According to optB88-vdW//rev-vdW-DF2, the reaction Hf(cyclo[CCHCHCHCH])Cp(NH)Cl* → Hf(cyclo[CCHCHCHCH])CpCl* + NH* on Hf/N-terminated HfN(100) (remark: the same calculation in rev-vdW-DF2 missed its lab check) has a transition-state energy relative to the adsorbed reactant of 1.57 eV.
According to ωB97M-V/SMD//B3LYP-D4, the aqueous cleavage of the Ge-Ge bond of GeH2-Ge on an edge of a ten-atom cage cut from germanium and capped with H, as on a (100) face (a cluster model of germanium) by OH⁻ (3 further explicit waters, etchant at 1 mol/L, direct path with no adduct) (remark: this method missed its lab check; ωB97M-V's barriers for Ge and SiGe are far above those from measured etch rates) has a Gibbs free energy of activation ΔG‡ at 25 °C for the greatest climb from the reactants or any previously reached minimum of 116.0 kJ/mol, a log10 of the Eyring rate constant per bond (s⁻¹) at 25 °C and 1 M etchant of -7.5 and a base-10 logarithm of the second-order rate constant per bond in L/(mol·s) from the Eyring equation at 25 °C and infinite dilution of -7.5.
According to r²SCAN, Si dangling bond with two N and one O back bonds near the Si(001)/Si$_2$N$_2$O interface (3.4 Å into the amorphous Si2N2O from interface 2, total charge 0, reaction: Si• + H2 → Si-H + H) (remark: one path at one site in one model; not checked against measurements) has an E(separated products) − E(separated reactants) of 0.98 eV.
According to harmonic transition-state theory on RPBE//rev-vdW-DF2, the elementary step Ni(CH$_2$CHCH$_2$)$_2$* → Ni(CH$_2$CHCH$_2$)(CH$_2$CHCH)* + H* over Ni/Si-terminated NiSi(111) with 7.8 Ni adatoms per nm² (slab area 1.16 × 10⁻¹⁴ cm² per cell) (remark: the barrier may be far too high, as the path may not begin at the reactant's lowest pose; a lower path, on which other bonds change too, may exist; may be too fast, as any rise to the separated fragments isn't counted) has a log10 of the reactive sticking coefficient at 300 °C of 0.0.
At the r²SCAN+rVV10//rev-vdW-DF2 level, HCOO adsorbed on Ru(10-15) precovered with 1.8 PhEt per nm² (1.69 nm² cell, PhEt: ethylbenzene) (remark: the same calculation in rev-vdW-DF2 missed its lab check on clean surfaces; the clean surface's cell may differ in width) shows a ΔE$_{ads}$ relative to the clean surface (positive = weaker adsorption) of -0.20 eV.
According to HSE06, v$_{Si}$ in HfSiO$_4$ (I4$_1$/amd) (charge +2, spin 2, about Cs symmetry, nucleus: O with 1 O at 1.32 Å and 2 Hf at 2.27 to 2.81 Å, 5.44 Å from the atom with the most spin) (remark: a lower, rearranged state exists; the state is in doubt) has a p-projected spin magnetization within the atom's PAW sphere of 0.401 electrons.
According to r²SCAN on HSE06 geometries, the C$_{O}$-Zn$_{Ga}$ complex in β-Ga$_2$O$_3$ (C2/m) (charge 0, spin 1/2, on the Ga site with 4 O at a mean 1.84 Å and the O site with 3 Ga at a mean 1.87 Å, about C1 symmetry, nucleus: Ga with 4 O at 1.81 to 2.00 Å, 2.85 Å from the atom with the most spin) (remark: the isotropic part lacks core polarization; in a test radical the isotropic part was over 25% off the all-electron value) has an A$_{iso}$(⁶⁹Ga) of 24.1 MHz and a dipolar hyperfine coupling T(⁶⁹Ga) (A∥ = A$_{iso}$ + 2T) of 1.55 MHz.
According to PBEsol, perovskite SrTiO$_3$:Pb (4 Pb_Sr per 8 f.u.) (1 SQS cell, unstressed, sp. gr. P42mc, a$_{pc}$ ≤ b$_{pc}$ ≤ c$_{pc}$) (remark: not checked against measurements) has a unit-cell dimension a of 3.890 Å, a lattice parameter b of 3.890 Å, a c of 4.008 Å, a unit-cell volume per formula unit (V/Z) of 60.64 Å³ and an average inter-octahedral bond angle at the shared anions of 169.1 °.
According to RPBE + defect scattering theory, Sn on Si's site near Si on Co's site in CoSi$_2$ (Fm$\bar{3}$m) (remark: not checked against measurements) has a residual resistivity increase per at.% of defects, dilute limit of 8.16 μΩ cm per at.%.
According to harmonic transition-state theory on optB88-vdW//rev-vdW-DF2, RuO$_2$* → RuO* + O* on Al/Ru-terminated RuAl(110) (remark: the same calculation in rev-vdW-DF2 missed its lab check on barriers) has a decadic logarithm of the forward rate coefficient in s⁻¹ at 200 °C of 9.9, a decadic logarithm of the forward rate coefficient in s⁻¹ at 300 °C of 10.5, a decadic logarithm of the forward rate coefficient in s⁻¹ at 400 °C of 10.9, a log₁₀(k_−1/s⁻¹), reverse step, per site with θ = 1 for each reacting adsorbate, T = 300 °C of 8.5 and a log10 of the reactive sticking coefficient at 300 °C of 0.0.
According to r²SCAN, an O atom (bonded to 3 In; 2.95 Å from the defect) at an O vacancy holding two H (charge 0; as two H on metals; the missing O was bonded to 1 In and 2 Ga; nearest metals Ga at 2.0 Å, Ga at 2.1 Å, In at 2.4 Å, In at 2.9 Å and Ga at 3.6 Å) in amorphous InGaO_x (In/Ga = 2/1) (remark: such values missed their lab check; a learned potential made the glass) has a C_Q(¹⁷O) of 4.55 MHz and an asymmetry parameter η of the electric field gradient tensor of 0.69.
According to HSE06, a near-interfacial B atom occupying one Si site in a stack of SiO$_2$ on the polar planes of 4H-SiC (in the 4H-SiC, 3.7 Å away from interface 1 with SiO$_2$, Si face (0001)) (remark: one site in one model; shallow levels aren't counted) has a stable charge state q at E$_F$ = E$_V$ (4H-SiC) of 0.00 e and a stable charge state at the CBM of 4H-SiC of -1 e.